Computed values

PBEsol+D3(BJ) gives Ge substituting for Al in Ca2Al2Se5 in P-3m1 (1 in 8) (remark: doubtful: the moment doesn't fit the electron count, so bands are partly filled on this k-mesh) a net magnetic moment of the simulation cell (spin only) of 0.555 Bohr magnetons and a max. atomic spin moment ms of 0.078 Bohr magnetons. MACE-MPA-0 (machine-learned potential) predicts that a neutral B vacancy in Ba2Ir2BGe2 in C2/m (28-atom cell, from the pure elements) has a formation energy E_f of 1.30 eV. DFT-LDA predicts that SrMnF5 in C2/c (remark: not the ground state) has a calculated largest spacing between adjacent energy levels near the Fermi level of 0.541 eV and a calculated energy gap between occupied and unoccupied states of 0.000 eV. MACE-MPA-0 (machine-learned potential) gives Ti4Mn4Co4SnGe3 in P-43m a volume per atom of 13.0 Å³ per atom. HSEsol predicts that vanadium substituting for Ga in MAX-phase Ti2GaC (1 in 8) has an average DOS within approximately ±0.4 eV of the Fermi level of 0.348 states/eV per atom, a near-EF spin polarization of 3.54 %, a net magnetic moment of the simulation cell (spin only) of 2.997 Bohr magnetons and a max. atomic spin moment ms of 2.452 Bohr magnetons. hybrid DFT (HSE06) gives the (100) RuCu5 surface in C2/m (7.7 Å film) an average DOS within approximately ±0.2 eV of the Fermi level of 0.337 states/eV per atom. MACE-MPA-0 (machine-learned potential) gives the (101) V2Sn surface in I4/mmm (15.2 Å film) a surface energy of 1.66 J m-2. hybrid DFT (HSE06) gives W3Ru3Pt2 in Pmmm an average DOS within approximately ±0.4 eV of the Fermi level of 0.439 states/eV per atom. Experimentally, Ga0.2In0.8P (alloy, F-43m) has a band gap of 1.54 eV (single crystal, 300 K, direct, absorption). DFT (r2SCAN) predicts that In4GaP5 in I-4 has a calculated Eg of 1.23 eV. DFT (r2SCAN) predicts that a freestanding sheet of FePd2O6 in P-31m (2 layers) has a net magnetic moment μ of 0.44 Bohr magnetons per atom. PET-OMat-S (machine-learned potential) predicts that Hf2Zr2CN in Cmmm has a softest optical mode frequency at q = 0 (negative if unstable) of -71.88 cm⁻¹. hybrid DFT (HSE06) predicts that the (110) SrY4In5 surface in P4/mmm (5.3 Å film) has a calculated Eg of 0.00 eV. DFT (r2SCAN) predicts that Mn2Cr6Co in Immm (remark: doubtful) has a net magnetic moment μ of 0.04 Bohr magnetons per atom. DFT (r2SCAN) predicts that Hf2Mn3Ge in P63/mmc has a calculated Eg of 0.00 eV. DFT (PBEsol) predicts that Ba2Zr3O8 in C2/m has a volume per atom of 16.3 Å³ per atom. MACE-MPA-0 (machine-learned potential) gives neutral interstitial O in Ir7Pt in Fm-3m (32-atom cell, Pt-rich) a formation energy E_f of 2.61 eV. DFT (r2SCAN) predicts that S substituting for Se in La5CSe4 in I4 (1 in 12) has an a of 9.461 Å, a c-axis lattice parameter of 6.035 Å, an avg. dopant–NN distance (6 neighbors) of 3.000 Å and a relative change in mean atomic volume of -0.733 %. OFR2 gives Cl substituting for O in La5B2N4O2 in P-1 (1 in 4) an average DOS within approximately ±0.4 eV of the Fermi level of 0.275 states/eV per atom. hybrid DFT (HSE06) predicts that HfAuAl in P-62m (remark: doubtful: it includes the strain energy of another functional's geometry) has a formation energy of -0.63 eV atom⁻¹. DFT (r2SCAN) gives RbKMg2Bi2 in P4mm a calculated largest spacing between adjacent energy levels near the Fermi level of 0.879 eV and a calculated energy gap between occupied and unoccupied states of 0.879 eV. EAM (force field) gives Pd8Al in I4/mmm a volume per atom of 14.9 Å³ per atom. DFT-LDA gives the (100) Ba2IrO4 surface in I4/mmm (10.0 Å film) (remark: doubtful: it includes the strain energy of another functional's geometry) a surface energy of 1.40 J m-2. DFT (r2SCAN) predicts that Mn4Al3Zn in I4/mmm has an average DOS within approximately ±0.4 eV of the Fermi level of 0.538 states/eV per atom, a near-EF spin polarization of -40.11 %, a max. atomic spin moment ms of 3.084 Bohr magnetons and an enthalpy of mixing ΔH_mix from the P4/mmm end members MnAl and MnZn of 10.18 meV atom⁻¹. DFT (PBEsol) gives Ti4Co2Al5 in P2/m a θD^el of 561.0 K. DFT (r2SCAN) gives LaRhGa3 in I4mm an a of 4.337 Å and a c-axis lattice parameter of 10.51 Å. HSEsol predicts that neutral Sn on the Si site (site 9 of 10) in SnGe3Si10 in R3m (42-atom cell) has an average DOS within approximately ±0.4 eV of the Fermi level of 0.051 states/eV per atom. BEEF-vdW gives Ni2ZrGe2 in I4/mmm (remark: doubtful: it includes the strain energy of another functional's geometry) a formation energy of -0.51 eV atom⁻¹. optB88-vdW gives the (10-10) Nb2ZnAl3 surface in P63/mmc (4.4 Å film) an average DOS within approximately ±0.2 eV of the Fermi level of 0.987 states/eV per atom. DFT (PBEsol) gives a neutral native Zn interstitial in Y2NiZn7 in P-4m2 (30-atom cell) an average DOS within approximately ±0.4 eV of the Fermi level of 0.544 states/eV per atom. DFT (r2SCAN) predicts that a neutral La vacancy in double perovskite LiLa2SbO6 (40-atom cell) has a net magnetic moment of the simulation cell (spin only) of 3 Bohr magnetons and a max. atomic spin moment ms of 0.655 Bohr magnetons. DFT (r2SCAN) gives FrLiMgTe2 in I-4m2 (remark: doubtful) a hole effective mass (harmonic mean over directions) of 0.775 m_e. DFT (r2SCAN) gives Fe substituting for Nb in Nb4O5 in P42/nmc (1 in 16) a near-EF spin polarization of 1.23 %, a net magnetic moment of the simulation cell (spin only) of 1.174 Bohr magnetons and a max. atomic spin moment ms of 3.267 Bohr magnetons.